| crystal | space group | case | functional | result |
|---|---|---|---|---|
| Mg-Rh-Sn compound Mg3RhSn | Cmcm, No. 63 | (130)-oriented surface | DFT-r2SCAN | workfunction 3.9 eV |
| ordered Sb2Se2.625S0.375 | P-1, No. 2 | As_S | r2SCAN+rVV10, against HSE06's band edges | donor level below the CBM 1.02 eV; acceptor ionisation energy (EA − EV) 0.45 eV; min(ET − EV, EC − ET) for the deepest defect level 0.45 eV |
| thallium aluminum telluride TlAlTe2 | I4/mcm, No. 140 | temperature: 300, doping: 20 | r2SCAN with spin-orbit coupling | conductivity effective mass at an electron concentration of 10²⁰ cm⁻³ and 300 K 0.47 m_0; maximum n-type power factor at 300 K (τ = 10 fs) 3.1 μW/(cm K²); peak thermoelectric power factor (PF) for electrons along the most favorable axis at 300 K with a constant relaxation time of 10 fs 5.0 μW/(cm K²); transport effective mass of holes for p = 10²⁰ cm⁻³ at 300 K 0.76 m_0; p-type PF_max (300 K, τ = 10 fs) 11.1 μW/(cm K²); (S²σ)_max for hole doping along the highest-PF axis (CRTA, τ = 10 fs, T = 300 K) 22.8 μW/(cm K²) |
| ordered SrSe0.5S0.5 | R-3m, No. 166 | - | TDDFT on the F centre (PBE0, in an embedded cluster) | mean F-band absorption energy E_abs from time-dependent DFT 2.42 eV; TD-DFT energy of the lowest component of the F-centre absorption band 2.301 eV; F-center band splitting (TDDFT) 0.18 eV |
| scandium titanium nitride Sc2Ti2N3 | C2/m, No. 12 | N_i | DFT-r2SCAN | N binding energy (one added atom) 3.24 eV; volume occupied by a single inserted N atom -2.4 Å³; ΔM_tot of the cell on adding one N atom 0.00 μB |
| calcite-type GaBO3 | - | - | DD-r2SCANH with spin-orbit coupling | calculated VBM–CBM gap 7.9 eV |
| mercury zinc nickel oxide Hg8Zn7NiO16 | R-3m, No. 166 | - | r2SCANh | calculated VBM–CBM gap 1.9 eV |
| K2TiSi3O9 | R3 | - | DD-r2SCANH | minimum direct energy gap less the fundamental gap with the dielectric-dependent hybrid DD-r²SCANH 0.05 eV |
| Cu2HgIn2S5 | Cm | (20-1) surface | DFT-r2SCAN | E_surf 0.4 J/m² |
| Rh-Nb-In compound Rh2NbIn | I4/mmm, No. 139 | - | r2SCAN+rVV10 | net magnetization 0.0 μB per atom |
| Bi24ZrSb7Se48 | P1, No. 1 | - | r2SCAN+rVV10 | net magnetization 0.0 μB per atom |
| Fe-Co-Al compound Fe4CoAl2 | R-3m, No. 166 | (11-20)-oriented surface | BEEF-vdW, on RPBE's structures | adsorption energy ΔE_O calculated with the BEEF-vdW functional -1.14 eV |
| titanium zinc antimonide Ti5ZnSb2 | I4/mcm, No. 140 | - | DFT-r2SCAN | E_form -0.5 eV/atom |
| wurtzite InAs | - | Co_In | the study of a defect (r2SCAN, against HSE06's band edges) | energy of formation of the defect with the Fermi energy at the gap centre, in the growth limit that favours it 1.42 eV |
| calcium scandium sulfide CaSc2S4 | Pnma, No. 62 | - | DFT-HSE06 | calculated smallest direct gap 2.22 eV |
| CrOF3 | P41, No. 76 | - | a search for hops corrected in HSE06 (with a learned potential, which alone relaxed some or all structures) | F vacancy migration barrier along the lowest-energy path (HSE06) 0.475 eV |